[r²SCAN+rVV10 with HSE06 band edges] P6₃/mmc WS₂(0001) deposited on Pbcm PbO(100): valence band lineup (WS₂ measured from PbO) = 0.224 eV, conduction band lineup (WS₂ measured from PbO) = -1.17 eV
[r²SCAN+rVV10 with HSE06 band edges] R-3m Bi₂Te₂S(0001) deposited on Fd-3m Si(110), fit 2: valence band lineup (Bi₂Te₂S measured from Si) = 0.00279 eV, conduction band lineup (Bi₂Te₂S measured from Si) = -0.879 eV
[r²SCAN+rVV10 with HSE06 band edges] Pnma Ca₃SiO(110) deposited on I4₁/amd ZrSiO₄(100): valence band lineup (Ca₃SiO measured from ZrSiO₄) = 5.23 eV, conduction band lineup (Ca₃SiO measured from ZrSiO₄) = -0.709 eV
[r²SCAN+rVV10 with HSE06 band edges] P4₁2₁2 TeO₂(101) deposited on F-43m SiC(110): valence band lineup (TeO₂ measured from SiC) = -1.30 eV, conduction band lineup (TeO₂ measured from SiC) = 0.599 eV
[r²SCAN+rVV10 with HSE06 band edges] I4₁/amd Mg₂NF(001) deposited on P4₂/mnm TiO₂(100): valence band lineup (Mg₂NF measured from TiO₂) = 1.65 eV, conduction band lineup (Mg₂NF measured from TiO₂) = 1.95 eV
[r²SCAN+rVV10 with HSE06 band edges] Pnna BiTaO₄(010) deposited on Fd-3m Si(110): valence band lineup (BiTaO₄ measured from Si) = -2.96 eV, conduction band lineup (BiTaO₄ measured from Si) = 0.140 eV
[r²SCAN+rVV10 with HSE06 band edges] Pnnm In₄Se₃(010) deposited on Pnma SrSnO₃(010): valence band lineup (In₄Se₃ measured from SrSnO₃) = 3.13 eV, conduction band lineup (In₄Se₃ measured from SrSnO₃) = 0.177 eV
[r²SCAN+rVV10 with HSE06 band edges] I-42m Cu₂ZnGeS₄(001) deposited on R-3m GeSb₂Te₄(0001): valence band lineup (Cu₂ZnGeS₄ measured from GeSb₂Te₄) = -0.325 eV, conduction band lineup (Cu₂ZnGeS₄ measured from GeSb₂Te₄) = 1.11 eV